First-principles data

polar orthorhombic zirconium oxide / PBEsol / hole mass (harmonic mean over directions) 1.928 m_e
ordered AgAlS1.5Te0.5 (C2), +1.6% uniaxial strain along [001] / PBEsol / hole mass (harmonic mean over directions) 0.432 m_e / energy relative to the unstrained cell 0.662 meV/atom / uniaxial stress, positive in tension 0.604 GPa
BaTiPb2O6 (P4mm) / PBEsol / hole mass (harmonic mean over directions) 1.616 m_e
MgLa2GeO6 (R-3), -3% biaxial strain in the (0001) plane, other dimensions held / WC (remark: doubtful) / hole mass (harmonic mean over directions) 1.681 m_e
Ag2HfSO6 (R3) / r2SCAN / hole mass (harmonic mean over directions) 1.663 m_e / median energy of the optical transitions 8.373 eV
C4H5N2O3P (P21/c), at 3 GPa / rVV10 (remark: doubtful) / hole mass (harmonic mean over directions) 2.334 m_e
MgK2SnS4 (P-42m) / LDA (remark: doubtful) / hole mass (harmonic mean over directions) 1.742 m_e
Mg2Be3S4Se (Imm2) / r2SCAN / hole mass (harmonic mean over directions) 0.776 m_e
C3H3BrN2S3 (P21/m), -0.5% biaxial strain in the (001) plane / rVV10 / hole mass (harmonic mean over directions) 2.379 m_e / energy relative to the unstrained cell 0.100 meV/atom / mean in-plane stress, positive in tension -0.160 GPa
AlPSiS (P3m1) / rSCAN / hole mass (harmonic mean over directions) 0.625 m_e
Be2Cd3Se2Te3 (R3m) / MGGAC / hole mass (harmonic mean over directions) 0.419 m_e
Ga2Al2BAs5 (R3m) / mBEEF / hole mass (harmonic mean over directions) 0.170 m_e
Mg2Cd3S3Se2 (Imm2), -1% uniaxial strain along [001] / r2SCAN / hole mass (harmonic mean over directions) 0.543 m_e / energy relative to the unstrained cell 0.225 meV/atom / uniaxial stress, positive in tension -0.241 GPa
chalcopyrite ZGP (I-42d), -1.5% biaxial strain in the (110) plane / vdW-DF2 / hole mass (harmonic mean over directions) 0.123 m_e / energy relative to the unstrained cell 4.734 meV/atom / mean in-plane stress, positive in tension -2.149 GPa [experimental value: unstrained ZnGeP2 (I-42d): hole mass 0.5 m_e (260 to 430 K, transport)]
NBT (NaBiTi2O6) (R3), -2.4% biaxial strain in the (0001) plane / PBEsol / hole mass (harmonic mean over directions) 2.118 m_e / energy relative to the unstrained cell 14.69 meV/atom / mean in-plane stress, positive in tension -8.440 GPa
LiCu2TaSeS3 (Ima2) / r2SCAN (remark: doubtful) / hole mass (harmonic mean over directions) 0.936 m_e
ordered InGa0.5Al0.5O3 (Cm), +1% biaxial strain in the (010) plane / r2SCAN (remark: doubtful) / hole mass (harmonic mean over directions) 3.388 m_e
gallium(II) bromide (GaBr2) (Cm) / r2SCAN+rVV10 / hole mass (harmonic mean over directions) 0.682 m_e
C8H2F4O4 (C2/m), at 4.5 GPa / rVV10 / hole mass (harmonic mean over directions) 3.781 m_e
ordered CaSrSi0.5Ge0.5 (P-4m2) / PBEsol+SOC (remark: doubtful) / hole mass (harmonic mean over directions) 0.532 m_e
WSnO4 (Pnna), +3% shear strain between [001] and [100] / PBEsol / hole mass (harmonic mean over directions) 1.347 m_e / energy relative to the unstrained cell 1.162 meV/atom / shear stress 0.848 GPa
alpha-boron (R-3m), +2.4% biaxial strain in the (11-20) plane, other dimensions held / r2SCAN / hole mass (harmonic mean over directions) 0.291 m_e / energy relative to the unstrained cell 14.22 meV/atom / mean in-plane stress, positive in tension 12.71 GPa [experimental value: unstrained B (β-rhombohedral, R-3m): hole mass 1.8 m_e]
NdOI (P4/nmm) / r2SCAN+D3(BJ) / hole mass (harmonic mean over directions) 0.867 m_e / largest spin moment on one atom 2.679 μB
La2Se2HF (P-6m2) / PBEsol / hole mass (harmonic mean over directions) 0.992 m_e / shear modulus (Hill average) 49.25 GPa / Young's modulus (Hill average) 123.3 GPa / elastic constant C11 162.8 GPa / elastic constant C12 64.80 GPa
carbon diselenide (CSe2) (P42/mnm), +2.25% shear strain between [110] and [001] / HSEsol (remark: doubtful) / hole mass (harmonic mean over directions) 0.911 m_e
β-NaFeO2-type zinc germanium nitride, +2% uniaxial strain along [001], other dimensions held / mBJ / hole mass (harmonic mean over directions) 0.723 m_e
dolomite CaMgC2O6 (R-3) / r2SCAN (remark: doubtful) / hole mass (harmonic mean over directions) 4.093 m_e
beta-tetrathiafulvalene (C6H4S4), at 1.5 GPa / PBEsol+D3(BJ) / hole mass (harmonic mean over directions) 1.986 m_e
Ga2AlB2As5 (Cm), +0.5% biaxial strain in the (010) plane / AK13 / hole mass (harmonic mean over directions) 0.244 m_e
C28H12F4N4O2S2 (P-1), at 3 GPa / LDA (remark: doubtful: the gap is so narrow that the bands may be inverted) / hole mass (harmonic mean over directions) 1.047 m_e
SbGaO3 (R3m) / LDA / hole mass (harmonic mean over directions) 1.583 m_e
Cd3Mg3S2Se4 (P3m1), -1% uniaxial strain along [11-20] / r2SCAN / hole mass (harmonic mean over directions) 0.532 m_e / energy relative to the unstrained cell 0.435 meV/atom / uniaxial stress, positive in tension -0.481 GPa